Relaxed structures from a DFT study of these cases:
- C on N's site with added H near the interface of Si3N4 on the polar faces of GaN
- C on N's site near the interface of Si3N4 on the polar faces of GaN

They can include metastable forms and reference structures, such as a clean host or a free molecule. Learned potentials proposed many of the starting structures, and made any amorphous part.

A periodic cell (CGa75H21N145Si50, charge -1), relaxed in r2SCAN:
292
Lattice="11.4786 0 0 -0.4415 11.4701 0 -0.2932 -0.2245 23.9293" pbc="T T T"
H 7.231 10.313 0.016
N 10.161 1.235 0.44
N 0.035 6.631 0.538
N 9.183 4.406 0.681
N 1.688 0.437 0.828
N 6.993 1.967 0.791
N 3.84 2.716 0.839
N 0.764 3.568 0.834
N 6.132 4.981 0.763
N 2.17 8.86 0.822
N 10.54 9.64 0.772
N 4.303 11.093 0.782
N 3.06 5.777 0.85
N 8.302 7.358 0.917
N 5.262 8.08 0.888
N 7.415 10.408 1.003
Ga 8.737 2.502 1.259
Ga 10.134 7.845 1.343
Ga 9.231 10.975 1.314
Ga 0.406 1.68 1.362
Ga 5.694 3.173 1.414
Ga 10.95 4.875 1.419
Ga 4.751 6.264 1.417
Ga 1.788 7.032 1.363
Ga 0.844 10.187 1.381
Ga 6.53 0.278 1.455
Ga 3.371 0.904 1.46
Ga 2.585 4.091 1.467
Ga 7.847 5.563 1.459
Ga 3.917 9.34 1.496
Ga 6.997 8.618 1.553
N 0.358 1.744 3.333
N 8.797 2.509 3.268
N 10.967 4.832 3.331
N 1.698 7.094 3.339
N 10.108 7.851 3.294
N 0.821 10.128 3.347
N 9.218 10.945 3.285
N 6.534 0.201 3.402
N 3.475 0.951 3.404
N 5.655 3.263 3.369
N 2.571 4.007 3.405
N 7.875 5.55 3.371
N 4.816 6.32 3.381
N 3.91 9.367 3.411
N 7 8.619 3.45
Ga 1.682 0.451 3.995
Ga 10.093 1.24 3.995
Ga 7.014 2 3.97
Ga 3.901 2.738 4.033
Ga 0.803 3.513 4.003
Ga 9.212 4.275 3.989
Ga 6.105 5.035 4.025
Ga 3.024 5.812 3.992
Ga -0.05 6.605 4.01
Ga 8.352 7.34 4.011
Ga 2.119 8.864 4.025
Ga 10.533 9.653 3.968
Ga 7.459 10.428 4.011
Ga 5.232 8.087 4.062
Ga 4.344 11.159 4.062
N 7.01 1.99 5.934
N 9.217 4.282 5.934
N 3.023 5.808 5.949
N -0.058 6.579 5.932
N 8.334 7.346 5.928
N 10.532 9.667 5.902
N 1.691 0.463 5.96
N 10.094 1.233 5.953
N 3.904 2.746 5.979
N 0.812 3.513 5.953
N 6.116 5.035 5.961
N 5.225 8.099 5.991
N 2.127 8.878 5.969
N 7.457 10.416 5.958
N 4.344 11.162 6.001
Ga 6.565 0.208 6.605
Ga 3.447 0.968 6.627
Ga 0.381 1.736 6.629
Ga 8.768 2.502 6.594
Ga 5.676 3.249 6.598
Ga 2.577 4.028 6.605
Ga 10.985 4.804 6.6
Ga 7.888 5.569 6.573
Ga 4.785 6.303 6.606
Ga 1.7 7.086 6.604
Ga 10.105 7.888 6.628
Ga 7.013 8.619 6.587
Ga 3.89 9.37 6.619
Ga 0.799 10.153 6.628
Ga 9.225 10.911 6.615
N 8.759 2.513 8.543
N 5.667 3.236 8.548
N 11.008 4.771 8.548
N 7.862 5.558 8.505
N 1.741 7.079 8.542
N 6.97 8.632 8.526
N 6.549 0.198 8.564
N 3.454 0.975 8.581
N 0.397 1.73 8.601
N 2.584 4.018 8.563
N 4.793 6.287 8.551
C 10.111 7.913 8.56
N 3.883 9.361 8.556
N 0.835 10.18 8.595
N 9.212 10.948 8.569
Ga 9.21 4.322 9.128
Ga -0.068 6.62 9.142
Ga 8.355 7.366 9.124
Ga 5.228 8.086 9.143
Ga 10.088 1.242 9.196
Ga 6.999 1.982 9.188
Ga 3.902 2.754 9.218
Ga 0.836 3.516 9.243
Ga 6.132 5.018 9.159
Ga 3.019 5.803 9.202
Ga 2.118 8.859 9.219
Ga 7.456 10.392 9.18
Ga 4.321 11.141 9.174
Ga 1.715 0.45 9.288
Ga 10.542 9.665 9.268
N 10.067 1.251 11.141
N 9.2 4.344 11.059
N 6.141 4.984 11.114
N -0.042 6.621 11.086
N 8.325 7.372 11.063
N 5.241 8.05 11.084
N 4.28 11.095 11.115
N 6.996 1.96 11.161
N 3.9 2.759 11.178
N 0.832 3.524 11.247
N 3.012 5.801 11.152
N 2.141 8.835 11.186
N 7.436 10.395 11.156
N 1.729 0.436 11.283
N 10.562 9.76 11.349
Ga 6.485 0.151 11.71
Ga 8.777 2.569 11.699
Ga 10.964 4.868 11.657
Ga 7.87 5.625 11.722
Ga 4.801 6.253 11.706
Ga 10.093 7.899 11.708
Ga 6.997 8.589 11.707
Ga 3.926 9.282 11.747
Ga 5.673 3.221 11.774
Ga 1.678 7.049 11.822
Ga 3.502 0.968 11.859
Ga 0.353 1.714 11.858
Ga 2.604 4.055 11.923
Ga 9.137 11 11.86
Ga 0.921 10.106 12.011
H 0.202 1.528 13.397
N 6.1 -0.028 13.542
H 3.84 1.141 13.456
N 8.939 2.949 13.558
N 10.789 5.193 13.598
N 8.074 5.772 13.648
N 5.01 6.1 13.607
N 9.997 7.814 13.626
N 6.98 8.286 13.605
N 2.95 4.266 13.804
N 1.405 7.121 13.753
N 4.058 8.674 13.752
N 9.017 -0.005 13.943
N 5.577 3.135 13.864
H -0.019 4.529 14.013
N 1.577 9.812 13.971
H 6.548 3.377 14.093
Si 9.145 4.57 14.088
Si 8.402 7.418 14.144
H 4.263 9.615 14.125
Si 5.495 7.607 14.198
Si -0.221 6.834 14.26
Si 4.557 4.644 14.353
Si 5.566 1.31 14.548
H 0.442 2.654 14.453
Si 2.385 8.331 14.486
H 9.316 10.963 14.48
Si 6.952 11.167 14.618
Si 8.819 1.708 14.712
N 0.55 3.386 15.162
N 7.234 1.366 15.271
Si 2.173 3.896 15.268
Si 0.895 10.589 15.258
N 1.515 0.798 15.51
N 10.669 10.634 15.685
N 9.198 4.32 15.758
N 4.644 0.439 15.904
N 10.085 1.827 15.915
N 3.364 2.726 15.852
N 5.693 7.639 15.913
N 8.47 7.856 15.859
N 6.585 10.166 15.931
N -0.387 6.784 16.018
N 4.709 4.821 16.089
Si 10.607 3.45 16.176
N 2.804 8.034 16.181
Si -0.111 0.797 16.279
Si 3.016 1.163 16.282
H 9.047 5.115 16.364
N 1.953 5.244 16.402
Si 7.038 8.58 16.44
Si 9.806 7.58 16.897
Si 4.376 7.919 16.907
N 1.29 10.026 16.907
Si 5.267 10.855 16.916
Si 4.537 3.329 16.978
H 6.411 2.038 17.05
Si 3.45 5.383 17.203
Si 0.5 5.746 17.152
Si -0.362 10.192 17.304
N 4.25 9.568 17.541
N 11.072 4.201 17.616
Si 2.512 9.159 17.606
N 5.694 2.346 17.715
H 6.811 6.038 17.839
N 2.591 1.34 17.932
N 10.305 8.909 17.946
N -0.147 0.311 18.007
N 9.397 6.43 18.091
N 4.066 6.686 18.106
N 6.856 0.111 18.174
N 3.499 3.99 18.2
N 7.088 8.758 18.156
H 2.042 0.601 18.344
H 8.748 2.129 18.641
N 0.607 6.738 18.592
Si 7.927 5.984 18.795
Si 2.67 2.722 18.936
Si 7.373 10.351 18.881
Si 5.918 1.266 19.148
N 9.64 2.197 19.125
Si 10.061 3.878 19.052
N 8.354 4.418 19.336
N 2.109 8.841 19.342
Si 10.362 0.678 19.423
Si 10.568 6.504 19.373
N 8.979 10.664 19.509
Si 10.111 9.288 19.647
Si 6.503 8.118 19.721
Si 4.278 6.268 19.827
Si 1.606 7.259 19.945
N 4.978 -0.07 19.953
N 1.294 3.019 19.963
N 3.807 2.295 20.127
N 10.927 4.969 20.077
N 5.429 4.894 20.167
N 7.5 6.853 20.249
N 2.566 5.851 20.275
N 9.902 7.763 20.321
N 4.896 7.915 20.277
N 6.639 9.747 20.319
N 6.398 2.467 20.366
Si 7.115 4.03 20.437
N 2.143 0.311 20.513
Si 1.123 4.645 20.613
N -0.027 9.882 20.603
Si 1.719 10.056 20.588
Si 3.776 0.735 20.799
Si 4.895 3.361 20.756
Si 4.782 9.732 20.806
N 10.989 0.93 21.138
Si 1.13 1.592 21.056
H -0.387 10.697 21.117
Si 8.696 7.365 21.472
H 0.167 8.226 21.524
N 0.707 7.361 21.564
N 3.14 9.871 21.68
Si 7.262 10.09 21.918
N 8.364 0.281 22.148
N 7.365 4.295 22.173
N 0.774 4.824 22.321
N 8.207 8.742 22.317
N 4.518 3.632 22.414
N 9.548 6.021 22.361
N 5.531 10.144 22.406
H 7.567 0.815 22.518
N 4.08 0.935 22.474
Si 9.804 1.256 22.505
N 1.677 2.298 22.536
N 10.123 3.031 22.517
H 5.499 6.114 22.56
Si -0.161 6.233 22.653
Si 8.97 4.391 22.838
Si 5.788 4.718 22.946
Si 3.43 2.402 23.05
Si 0.382 3.349 23.044
Si 4.053 10.825 22.965
H 1.939 8.633 23.73
H 10.176 9.402 23.681
H 7.953 7.285 23.836
H 5.002 7.908 23.797

A periodic cell (CGa75H21N145Si50, net moment 1 μB), relaxed in r2SCAN:
292
Lattice="11.4786 0 0 -0.4415 11.4701 0 -0.2932 -0.2245 23.9293" pbc="T T T"
H 7.249 10.31 0.021
N 10.159 1.228 0.446
N 0.031 6.625 0.543
N 9.181 4.4 0.684
N 6.991 1.962 0.796
N 3.837 2.71 0.84
N 0.761 3.562 0.836
N 6.128 4.977 0.762
N 2.164 8.855 0.829
N 10.535 9.632 0.782
N 4.301 11.089 0.782
N 1.683 0.428 0.854
N 3.056 5.772 0.859
N 8.299 7.352 0.923
N 5.259 8.077 0.888
N 7.417 10.404 1.012
Ga 8.736 2.495 1.253
Ga 10.131 7.835 1.343
Ga 9.232 10.969 1.322
Ga 0.398 1.679 1.364
Ga 5.691 3.168 1.408
Ga 10.948 4.869 1.416
Ga 4.75 6.259 1.411
Ga 1.783 7.026 1.361
Ga 0.836 10.175 1.388
Ga 6.527 0.272 1.45
Ga 3.374 0.899 1.459
Ga 2.582 4.083 1.464
Ga 7.843 5.555 1.455
Ga 3.913 9.336 1.492
Ga 6.993 8.614 1.552
N 0.354 1.735 3.339
N 8.795 2.498 3.27
N 10.965 4.823 3.333
N 1.694 7.088 3.345
N 10.102 7.838 3.306
N 9.219 10.93 3.303
N 6.531 0.194 3.402
N 3.469 0.943 3.408
N 5.651 3.255 3.367
N 2.568 3.999 3.405
N 7.871 5.54 3.372
N 4.813 6.314 3.379
N 3.904 9.363 3.41
N 0.806 10.119 3.365
N 6.995 8.612 3.455
Ga 1.677 0.445 3.996
Ga 10.09 1.231 3.998
Ga 7.011 1.993 3.962
Ga 3.899 2.731 4.029
Ga 0.802 3.504 3.999
Ga 9.209 4.263 3.981
Ga 6.098 5.025 4.017
Ga 3.024 5.803 3.981
Ga -0.05 6.592 4.002
Ga 8.34 7.327 4.001
Ga 2.118 8.859 4.024
Ga 10.524 9.633 3.98
Ga 7.453 10.424 4.01
Ga 5.224 8.08 4.055
Ga 4.342 11.154 4.058
N 7.008 1.986 5.932
N 9.216 4.272 5.932
N 3.023 5.801 5.943
N -0.056 6.564 5.94
N 8.321 7.333 5.932
N 1.683 0.447 5.966
N 10.094 1.216 5.96
N 3.901 2.738 5.978
N 0.812 3.501 5.953
N 6.109 5.027 5.957
N 5.218 8.095 5.986
N 2.124 8.874 5.972
N 10.522 9.625 5.953
N 7.454 10.413 5.96
N 4.342 11.158 6
Ga 6.56 0.208 6.602
Ga 3.443 0.962 6.625
Ga 0.38 1.727 6.63
Ga 8.764 2.491 6.589
Ga 5.672 3.241 6.593
Ga 2.578 4.021 6.601
Ga 10.985 4.78 6.59
Ga 7.877 5.547 6.56
Ga 4.783 6.298 6.598
Ga 1.715 7.081 6.592
Ga 10.085 7.822 6.586
Ga 6.995 8.624 6.573
Ga 3.889 9.371 6.615
Ga 0.801 10.143 6.641
Ga 9.216 10.903 6.627
N 8.762 2.518 8.54
N 5.67 3.243 8.543
N 11.009 4.792 8.541
N 7.874 5.576 8.496
N 4.799 6.293 8.545
N 1.765 7.089 8.532
N 6.954 8.653 8.515
N 6.548 0.207 8.563
N 3.45 0.976 8.579
N 0.394 1.735 8.603
N 2.585 4.022 8.559
C 10.117 7.935 8.587
N 3.882 9.371 8.553
N 0.822 10.171 8.607
N 9.213 10.938 8.582
Ga 9.214 4.327 9.124
Ga -0.005 6.615 9.123
Ga 8.294 7.391 9.1
Ga 5.214 8.093 9.143
Ga 10.087 1.249 9.203
Ga 6.998 1.99 9.189
Ga 3.904 2.756 9.219
Ga 0.843 3.519 9.245
Ga 6.132 5.022 9.156
Ga 3.034 5.798 9.202
Ga 2.13 8.87 9.228
Ga 7.445 10.41 9.19
Ga 4.321 11.15 9.177
Ga 1.716 0.457 9.295
Ga 10.548 9.709 9.345
N 9.204 4.352 11.05
N 8.343 7.389 11.034
N 10.067 1.257 11.143
N 6.147 4.994 11.107
N 3.013 5.808 11.148
N -0.045 6.642 11.06
N 5.245 8.056 11.079
N 4.282 11.103 11.115
N 6.997 1.97 11.158
N 3.903 2.767 11.175
N 0.834 3.535 11.242
N 2.146 8.844 11.187
N 7.437 10.406 11.16
N 1.728 0.443 11.28
N 10.563 9.776 11.369
Ga 10.966 4.877 11.649
Ga 6.482 0.164 11.715
Ga 8.777 2.577 11.697
Ga 7.877 5.632 11.71
Ga 4.804 6.259 11.708
Ga 10.1 7.912 11.722
Ga 6.998 8.602 11.703
Ga 5.675 3.228 11.778
Ga 1.686 7.06 11.82
Ga 3.934 9.292 11.755
Ga 3.501 0.977 11.866
Ga 0.355 1.722 11.86
Ga 2.608 4.061 11.926
Ga 9.128 11.019 11.891
Ga 0.936 10.119 12.031
H 0.207 1.53 13.396
N 6.104 -0.012 13.546
H 3.804 1.138 13.453
N 8.945 2.955 13.552
N 10.798 5.203 13.583
N 8.085 5.781 13.628
N 5.016 6.103 13.604
N 10.001 7.82 13.625
N 6.986 8.285 13.592
N 1.407 7.129 13.743
N 4.063 8.682 13.748
N 2.954 4.275 13.801
N 9.025 -0.002 13.939
N 5.582 3.138 13.864
H -0.01 4.537 14
N 1.577 9.818 13.97
H 6.553 3.383 14.092
Si 9.153 4.577 14.079
Si 8.406 7.423 14.146
H 4.268 9.619 14.13
Si 5.498 7.61 14.196
Si -0.214 6.839 14.263
Si 4.56 4.648 14.356
H 0.446 2.659 14.45
Si 2.389 8.336 14.486
H 9.324 10.97 14.487
Si 5.583 1.322 14.564
Si 6.958 11.175 14.621
Si 8.829 1.718 14.713
N 0.552 3.398 15.152
N 7.247 1.373 15.276
Si 2.176 3.901 15.268
Si 0.895 10.595 15.259
N 1.517 0.803 15.508
N 9.206 4.331 15.747
N 10.67 10.639 15.682
N 3.368 2.731 15.848
N 4.652 0.447 15.903
N 10.093 1.835 15.911
N 5.696 7.644 15.908
N 8.472 7.858 15.855
N 6.59 10.169 15.928
N -0.385 6.787 16.015
N 4.712 4.825 16.089
Si 10.613 3.458 16.172
N 2.806 8.037 16.175
Si -0.107 0.801 16.283
Si 3.019 1.169 16.281
H 9.047 5.12 16.36
N 1.955 5.25 16.399
Si 7.041 8.584 16.442
Si 9.807 7.581 16.898
Si 4.378 7.92 16.905
N 1.29 10.025 16.902
Si 5.27 10.858 16.919
Si 4.539 3.333 16.981
H 6.42 2.048 17.061
Si 3.45 5.386 17.204
Si 0.502 5.748 17.153
Si -0.364 10.193 17.303
N 4.25 9.57 17.535
N 11.074 4.204 17.614
Si 2.512 9.161 17.606
N 5.695 2.35 17.719
H 6.811 6.038 17.837
N 2.592 1.343 17.929
N 10.304 8.91 17.943
N -0.146 0.312 18.006
N 9.398 6.429 18.088
N 4.067 6.689 18.104
N 6.856 0.112 18.174
N 3.498 3.993 18.199
N 7.089 8.759 18.155
H 2.045 0.603 18.341
N 0.606 6.74 18.59
H 8.743 2.131 18.653
Si 7.927 5.983 18.794
Si 2.671 2.722 18.937
Si 7.373 10.352 18.883
N 9.642 2.197 19.124
Si 10.062 3.878 19.052
Si 5.916 1.265 19.151
N 8.355 4.418 19.335
N 2.11 8.841 19.34
Si 10.361 0.677 19.422
Si 10.567 6.504 19.373
N 8.98 10.663 19.508
Si 10.111 9.287 19.647
Si 6.503 8.117 19.721
Si 4.278 6.268 19.827
Si 1.606 7.259 19.944
N 4.978 -0.074 19.954
N 1.297 3.018 19.966
N 3.811 2.292 20.124
N 10.928 4.969 20.077
N 5.429 4.893 20.169
N 7.499 6.852 20.248
N 2.566 5.851 20.274
N 9.9 7.761 20.32
N 4.896 7.915 20.276
N 6.641 9.746 20.32
N 6.4 2.465 20.369
Si 7.115 4.029 20.436
N 2.143 0.31 20.51
Si 1.124 4.644 20.613
N -0.027 9.88 20.602
Si 1.719 10.055 20.587
Si 3.776 0.732 20.797
Si 4.896 3.359 20.756
Si 4.782 9.728 20.806
N 10.989 0.927 21.138
Si 1.13 1.589 21.055
H -0.387 10.694 21.117
Si 8.695 7.363 21.472
H 0.165 8.224 21.525
N 0.706 7.359 21.566
N 3.138 9.868 21.681
Si 7.261 10.086 21.919
N 8.363 0.277 22.15
N 7.363 4.294 22.174
N 0.774 4.82 22.323
N 8.206 8.738 22.323
N 4.515 3.629 22.415
N 9.547 6.018 22.364
N 5.531 10.139 22.408
H 7.563 0.815 22.505
N 4.078 0.931 22.475
Si 9.803 1.251 22.502
N 1.674 2.289 22.541
N 10.12 3.026 22.521
H 5.494 6.114 22.563
Si -0.162 6.229 22.65
Si 8.968 4.388 22.837
Si 5.785 4.717 22.942
Si 3.428 2.398 23.048
Si 0.379 3.343 23.044
Si 4.052 10.82 22.962
H 1.927 8.632 23.736
H 10.17 9.394 23.69
H 7.952 7.282 23.841
H 5.002 7.908 23.798

A periodic cell (CGa75H21N145Si50, net moment 1 μB), relaxed in HSE06:
292
Lattice="11.4786 0 0 -0.4415 11.4701 0 -0.2932 -0.2245 23.9293" pbc="T T T"
H 7.253 10.304 0.023
N 10.16 1.226 0.447
N 0.027 6.624 0.537
N 9.182 4.399 0.68
N 6.993 1.96 0.815
N 3.838 2.708 0.835
N 0.762 3.559 0.831
N 6.129 4.975 0.758
N 2.162 8.854 0.838
N 10.535 9.63 0.793
N 4.302 11.084 0.775
N 1.683 0.425 0.863
N 3.054 5.771 0.879
N 8.302 7.352 0.926
N 5.26 8.075 0.896
N 7.418 10.4 1.012
Ga 8.738 2.493 1.253
Ga 10.132 7.833 1.349
Ga 9.231 10.967 1.326
Ga 0.402 1.676 1.362
Ga 5.69 3.167 1.407
Ga 10.949 4.866 1.409
Ga 4.751 6.256 1.413
Ga 1.78 7.025 1.362
Ga 0.836 10.176 1.401
Ga 6.528 0.266 1.451
Ga 3.374 0.896 1.454
Ga 2.581 4.077 1.464
Ga 7.843 5.554 1.45
Ga 3.913 9.334 1.493
Ga 6.995 8.612 1.556
N 0.352 1.733 3.34
N 8.797 2.495 3.272
N 10.965 4.82 3.329
N 1.692 7.085 3.348
N 10.101 7.834 3.313
N 9.219 10.927 3.309
N 6.531 0.188 3.404
N 3.471 0.94 3.406
N 5.65 3.252 3.367
N 2.567 3.993 3.405
N 7.871 5.536 3.37
N 4.814 6.311 3.382
N 3.903 9.36 3.412
N 0.804 10.114 3.375
N 6.996 8.609 3.459
Ga 1.678 0.443 3.992
Ga 10.09 1.228 4
Ga 7.011 1.99 3.957
Ga 3.898 2.726 4.028
Ga 0.801 3.5 3.997
Ga 9.21 4.259 3.979
Ga 6.098 5.021 4.016
Ga 3.023 5.798 3.976
Ga -0.049 6.586 4.002
Ga 8.337 7.322 4
Ga 2.117 8.855 4.027
Ga 10.523 9.629 3.987
Ga 7.453 10.421 4.012
Ga 5.222 8.078 4.055
Ga 4.341 11.152 4.059
N 7.008 1.982 5.93
N 9.216 4.268 5.931
N 3.023 5.796 5.941
N -0.056 6.557 5.943
N 8.316 7.327 5.936
N 1.682 0.442 5.966
N 10.093 1.21 5.963
N 3.9 2.733 5.977
N 0.811 3.497 5.952
N 6.108 5.023 5.956
N 5.216 8.091 5.987
N 2.123 8.87 5.974
N 10.517 9.614 5.966
N 7.454 10.409 5.963
N 4.342 11.155 6.002
Ga 6.559 0.206 6.602
Ga 3.442 0.958 6.624
Ga 0.38 1.722 6.628
Ga 8.763 2.487 6.588
Ga 5.671 3.236 6.59
Ga 2.578 4.017 6.598
Ga 10.984 4.773 6.59
Ga 7.874 5.539 6.559
Ga 4.782 6.294 6.597
Ga 1.718 7.077 6.589
Ga 10.08 7.807 6.57
Ga 6.991 8.623 6.572
Ga 3.888 9.368 6.615
Ga 0.8 10.138 6.642
Ga 9.213 10.899 6.632
N 8.761 2.517 8.539
N 5.669 3.24 8.542
N 11.009 4.79 8.54
N 7.873 5.572 8.495
N 4.8 6.29 8.544
N 1.769 7.087 8.53
N 6.949 8.654 8.514
N 6.549 0.206 8.563
N 3.451 0.973 8.579
N 0.393 1.732 8.601
N 2.585 4.019 8.557
C 10.119 7.937 8.601
N 3.881 9.368 8.554
N 0.82 10.167 8.609
N 9.212 10.935 8.588
Ga 9.214 4.324 9.124
Ga 0.009 6.605 9.119
Ga 8.276 7.388 9.095
Ga 5.211 8.089 9.143
Ga 10.086 1.248 9.201
Ga 6.998 1.988 9.188
Ga 3.904 2.753 9.216
Ga 0.843 3.515 9.241
Ga 6.131 5.017 9.156
Ga 3.036 5.794 9.201
Ga 2.129 8.868 9.227
Ga 7.444 10.41 9.194
Ga 4.322 11.147 9.178
Ga 1.716 0.454 9.29
Ga 10.55 9.72 9.359
N 9.205 4.349 11.049
N 8.343 7.387 11.026
N 10.066 1.256 11.141
N 6.147 4.989 11.108
N 3.013 5.807 11.148
N -0.049 6.64 11.054
N 5.245 8.051 11.08
N 4.284 11.097 11.116
N 6.997 1.969 11.156
N 3.903 2.764 11.172
N 0.835 3.535 11.237
N 2.145 8.842 11.186
N 7.435 10.403 11.166
N 1.727 0.438 11.272
N 10.561 9.775 11.376
Ga 10.966 4.874 11.647
Ga 6.48 0.165 11.718
Ga 8.777 2.575 11.696
Ga 7.879 5.629 11.708
Ga 4.805 6.253 11.71
Ga 10.097 7.909 11.721
Ga 6.997 8.596 11.705
Ga 5.672 3.224 11.776
Ga 1.683 7.059 11.819
Ga 3.932 9.286 11.752
Ga 3.499 0.971 11.862
Ga 0.357 1.721 11.85
Ga 2.61 4.058 11.924
Ga 9.126 11.021 11.891
Ga 0.937 10.118 12.03
H 3.77 1.127 13.45
H 0.213 1.526 13.393
N 8.946 2.954 13.55
N 6.11 0.012 13.552
N 10.802 5.198 13.583
N 8.088 5.774 13.625
N 5.02 6.092 13.605
N 9.995 7.81 13.622
N 6.983 8.273 13.592
N 1.4 7.133 13.741
N 4.06 8.673 13.746
N 2.951 4.277 13.802
N 9.026 0.005 13.946
N 5.578 3.131 13.873
H -0.011 4.534 14.004
N 1.576 9.817 13.97
H 6.547 3.382 14.095
Si 9.159 4.574 14.074
Si 8.403 7.413 14.146
H 4.268 9.605 14.131
Si 5.496 7.601 14.195
Si -0.22 6.835 14.261
Si 4.554 4.642 14.362
H 0.457 2.654 14.465
Si 2.385 8.337 14.485
H 9.322 10.981 14.495
Si 5.601 1.337 14.581
Si 6.96 11.187 14.627
Si 8.838 1.723 14.717
N 0.558 3.398 15.157
N 7.258 1.379 15.289
Si 2.179 3.909 15.273
Si 0.901 10.597 15.262
N 1.525 0.803 15.513
N 9.211 4.327 15.74
N 10.677 10.646 15.68
N 3.37 2.739 15.848
N 4.659 0.463 15.904
N 10.105 1.838 15.909
N 5.694 7.646 15.905
N 8.469 7.855 15.854
N 6.589 10.174 15.927
N -0.391 6.783 16.011
N 4.702 4.828 16.093
Si 10.619 3.461 16.17
N 2.806 8.038 16.174
Si -0.096 0.804 16.283
Si 3.025 1.177 16.281
H 9.05 5.112 16.356
N 1.949 5.252 16.405
Si 7.038 8.586 16.436
Si 9.805 7.579 16.895
Si 4.379 7.926 16.902
N 1.29 10.025 16.9
Si 5.273 10.864 16.918
Si 4.533 3.337 16.985
H 6.409 2.044 17.064
Si 3.444 5.391 17.206
Si 0.492 5.749 17.153
Si -0.363 10.196 17.3
N 4.247 9.575 17.523
N 11.068 4.212 17.612
Si 2.513 9.16 17.599
N 5.685 2.348 17.719
H 6.811 6.047 17.841
N 2.591 1.354 17.926
N 10.303 8.91 17.936
N -0.143 0.312 18.004
N 9.401 6.429 18.088
N 4.064 6.695 18.102
N 6.845 0.116 18.174
N 3.499 4 18.205
N 7.085 8.765 18.15
H 2.045 0.613 18.336
N 0.603 6.745 18.586
H 8.739 2.141 18.686
Si 7.931 5.989 18.795
Si 2.677 2.724 18.94
Si 7.368 10.358 18.876
Si 10.064 3.887 19.049
N 9.653 2.206 19.121
Si 5.901 1.273 19.151
N 8.357 4.424 19.338
N 2.112 8.841 19.333
Si 10.366 0.681 19.42
Si 10.568 6.51 19.374
N 8.978 10.669 19.496
Si 10.108 9.293 19.636
Si 6.503 8.12 19.715
Si 4.277 6.273 19.822
Si 1.603 7.26 19.935
N 4.98 -0.074 19.953
N 1.306 3.026 19.968
N 3.822 2.283 20.117
N 10.933 4.975 20.075
N 5.427 4.898 20.177
N 7.498 6.855 20.245
N 2.565 5.857 20.269
N 9.895 7.77 20.316
N 4.897 7.92 20.268
N 6.641 9.748 20.314
N 6.4 2.476 20.362
Si 7.111 4.042 20.435
N 2.142 0.314 20.502
Si 1.127 4.653 20.611
N -0.024 9.884 20.583
Si 1.721 10.058 20.573
Si 3.775 0.723 20.799
Si 4.898 3.357 20.756
Si 4.784 9.734 20.799
N 10.993 0.929 21.137
Si 1.134 1.595 21.051
H -0.381 10.697 21.099
N 0.694 7.355 21.547
Si 8.691 7.366 21.467
H 0.149 8.214 21.497
N 3.142 9.882 21.666
Si 7.263 10.084 21.913
N 8.373 0.27 22.152
N 7.363 4.296 22.172
N 0.772 4.822 22.32
N 8.198 8.733 22.321
N 4.517 3.624 22.412
N 9.543 6.018 22.358
N 5.532 10.141 22.398
H 7.57 0.813 22.488
N 4.075 0.93 22.474
Si 9.809 1.248 22.505
N 1.677 2.294 22.536
N 10.122 3.023 22.523
H 5.487 6.109 22.561
Si -0.17 6.226 22.64
Si 8.969 4.387 22.835
Si 5.785 4.712 22.937
Si 3.427 2.397 23.044
Si 0.379 3.344 23.039
Si 4.054 10.821 22.954
H 1.921 8.637 23.747
H 10.174 9.393 23.704
H 7.96 7.287 23.847
H 5.005 7.905 23.807
